Calculated properties

## the reaction H2* → 2 H* on Al/Ir-terminated IrAl(110) precovered with 8.8 Cl per nm², 1.02 nm² cell
optB88-vdW//rev-vdW-DF2 results
remark: the same calculation in rev-vdW-DF2 missed its lab check on clean surfaces' barriers; the surface itself rearranges; the barrier may be too low, as DFT didn't follow the whole path
reverse activation barrier from the separately adsorbed products: 1.92 eV

## bilayer of GaSe-type Ga2SSe (Se-Ga-Ga-S from the bottom) on SnS2 midway between AbC AccA and AbC BaaB stacking, sites lettered from the bottom, anions in capitals, strained to a common lattice
optB86b-vdW results
remark: not checked against measurements; sensitive to the choice of valence shells
energy relative to AbC AccA stacking: 19.15 meV per unit cell
interlayer distance between facing atomic planes: 3.225 angstrom

## solid CaO (Fm-3m), etch reaction CaO(s) + 2 HCl(g) + TMEDA(g) → CaCl2(TMEDA)(g) + H2O(g) (TMEDA = tetramethylethylenediamine)
HSE06-D3(BJ)//r2SCAN+rVV10 results
remark: only r2SCAN+rVV10 has a lab check's verdict
overall ΔE per removed atom: -1.02 eV

## Si3N4/Al0.25Ga0.75N system (polar Al0.25Ga0.75N orientations), N atom (bonded to 2 Si at 1.80 Å and 1 Ga at 1.96 Å; 0.0 Å from the defect's centre; 1.1 Å into the amorphous Si3N4 from the interface at the metal face (0001) of Al0.25Ga0.75N) at an N dangling bond (backed by two Si and one Ga) (charge 0; spin moment 1 μB; 1.1 Å into the amorphous Si3N4 from the interface at the metal face (0001) of Al0.25Ga0.75N) in a stack
HSE results
remark: one small model of the interface
IAO-derived net atomic charge q(N) in the ground state: -0.76 e